First-principles data

With PET-OMAD-S (machine-learned potential), we obtain for TaNb3As2Bi2 [Cm] (remark: without LO-TO splitting) a top zone-centre optical mode of 277 1/cm.